CrAg7 in No. 225; r2SCAN; density of electronic states at εF 0.26 per eV per atom
Ti4AlBi2 in No. 140; r2SCAN; resistivity–mean free path product along the worst axis 52.9 ×10⁻¹⁶ Ω m²; degree of transport spin polarisation 19 %
Cd(NH3)2I2 in No. 12; r²SCAN+rVV10; average electron effective mass 0.31 m_e
Y2PdPt5 in No. 55; r2SCAN; calculated Eg^SOC 0.00 eV
CuCoSiS4 in No. 74; r2SCAN; energy above the ground-state hull 0.0 meV/atom; cohesive energy of the solid 4.21 eV per atom; theoretical density 4.25 g/cc
Zn3(PO4)2·8H2O in No. 12; r²SCAN+rVV10; electron effective mass at 28° from [101] 0.44 m_e; effective mass of electrons in the plane perpendicular to that direction 0.45 m_e
Ru2AlGe in No. 123; r2SCAN; modulus of rigidity (G) 118 GPa; E 304 GPa; Poisson's coefficient ν 0.28; theoretical density 9.44 g/cc; K 235 GPa; Ranganathan–Ostoja-Starzewski anisotropy index 0.05
NaPuCl4 in No. 123; r²SCAN+U; absolute value of eQV_zz/h at the chlorine nucleus 10.1 MHz; frequency of the uppermost Cl NQR line 5.63 MHz
Ba2CaCu3O6 in No. 123; HSE06; calculated bandgap energy 0.0 eV
K4SmNp3O12 in No. 2; r²SCAN+U (remark: 4f levels left out); energy above the ground-state hull 5 meV/atom; theoretical density 6.33 g/cc; net magnetisation without the 4f contribution 2 μB per formula unit
Sr2Pb2CuFeO6 in No. 30; r²SCAN+U shifted to the HSE06 gap; calculated blueshift of the absorption onset from the bandgap 0.43 eV; energy at which direct absorption first reaches 10 per micrometre 3.25 eV; direct absorption coefficient at 589 nm 0.00 per μm; ideal PCE at 0.5 μm absorber thickness (direct transitions only) 6.2 %
K2FeCl4 in P21; HSE06; calculated bandgap energy 3.7 eV
VCr4Al in No. 123; r2SCAN; avg. Bader vol. (V) 11.8 Å3; avg. Bader vol. (Cr) 13.8 Å3; avg. Bader vol. (Al) 12.6 Å3
ZnZr8N4 in No. 87; r2SCAN; ωp 2.37 eV; r.m.s. Fermi speed 2.39 ×10⁵ m/s; bulk resistivity × electron mean free path 23.6 ×10⁻¹⁶ Ω m²; minimum plasma frequency 1.69 eV; highest plasma frequency ωp in any direction 3.35 eV; ρ0λ along the best axis 12.9 ×10⁻¹⁶ Ω m²
Y2Te in No. 12; r²SCAN+rVV10; average Y Bader charge 0.83 e; average Te Bader charge -1.67 e
MoMnFeAl in No. 216; r2SCAN; d ln μ/d ln V of the magnetic moment μ 1.49; K 149 GPa